1. RbLuHfO$_4$ (space group P2/m): HSEsol net spin moment 0.00 Bohr magnetons per atom
2. TmWIr6 (space group P4/mmm): r²SCAN cell volume per atom 15.2 Å³ per atom
3. FeTiF6 (space group P-1): r²SCAN+U maximum local moment m$_{max}$ 3.48 μ_B, μ_0M_s 0.00 T, energy of the lowest non-ferromagnetic order relative to the ferromagnetic state 0.0 meV per magnetic atom
4. V3Al (space group P4/mmm): r²SCAN net spin moment 0.00 Bohr magnetons per atom
5. CuNi$_2$O$_3$ (space group I4/mmm): r²SCAN maximum local moment m$_{max}$ 1.56 μ_B, μ_0M_s 0.00 T, absolute spin polarisation at the Fermi level 0.0 %
6. InIrS (space group P2$_1$/c): r²SCAN ΔH$_f$ -0.32 eV per atom
7. TlCrO2 (space group R-3m): r²SCAN cell volume per atom 13.2 Å³ per atom
8. Cs$_2$BaF$_4$ (space group Pbam): HSE cell volume per atom 26.4 Å³ per atom
9. Ca$_2$Fe$_2$O$_5$ (space group I$\bar{4}$2m): r²SCAN+U+rVV10 net spin moment 0.00 Bohr magnetons per atom
10. V$_2$O$_5$ (space group Fdd2): GGA-PBEsol ΔH$_f$ -2.29 eV per atom; vs experimental value: V2O5 (Pmmn): formation enthalpy -373 kcal/mol (298 K)
11. CsICl$_2$ (space group R$\bar{3}$m): HSEsol computed band gap E$_g$ 3.38 eV
12. KMnCl$_3$ (space group Pnma): r²SCAN+rVV10 net spin moment 0.00 Bohr magnetons per atom